Compound, Symmetry, System, experiment, Method, Remark, Result
NbMo3Ru4, P-6m2, -, -, MACE-MPA-0 (machine-learned potential), -, enthalpy of formation 0.07 eV/atom
Zr3BN, R-3, -, -, r²SCAN+SOC, -, mean atomic volume 15.7 A^3/atom
CuPt-ordered Ga2AsSb, R3m, -1.5% biaxial strain in the (0001) plane, "unstrained GaAs0.5Sb0.5 (alloy, F-43m): band gap 0.81 eV", LDA, -, calculated band gap 0.00 eV
W2CoNi, Pmm2, -, -, r²SCAN, without LO-TO splitting, highest Γ-point phonon frequency 263 cm^-1
AgAlSnTe2S2, C2, -, -, MACE-MPA-0+D3(BJ) (machine-learned potential), -, bulk elastic modulus 34 GPa
PdInNiSn2, P3m1, on the lattice of PdAuNiSn2, -, rMS-RPBEl, -, density of states within about 0.2 eV of the Fermi energy 0.483 states/eV per atom
CaIn2PbI3Br3, P1, -, -, r²SCAN, doubtful, conduction-band effective mass 0.79 m_0
ordered Rb2Te0.5Se0.5, P4/mmm, -, -, SevenNet-0 (machine-learned potential), without LO-TO splitting, highest Γ-point phonon frequency 80 cm^-1
SrAgBi, P63mc, -, -, rev-vdW-DF2, without LO-TO splitting, highest Γ-point phonon frequency 138 cm^-1
Mn3MoCo4, I4/mmm, -, -, PBEsol+DMFT, -, largest local d moment surviving at long times in the paramagnet 1.476 μ_B; highest instantaneous on-site magnetic moment of the d electrons 2.499 μ_B; quasiparticle mass enhancement 2.400
ScIr2Ga, Fm-3m, "ε_biax = +2% in the (110) plane, all other strains zero", -, r²SCAN, -, mean nearest-neighbour (NN) spacing 2.707 Å; shortest center-to-vertex distance in the Ir coordination polyhedron 2.705 Å; longest Ir–neighbour distance in the first coordination sphere 2.748 Å
chalcopyrite cadmium tin diarsenide, I-42d, -, -, LDA, -, mean atomic volume 27.3 A^3/atom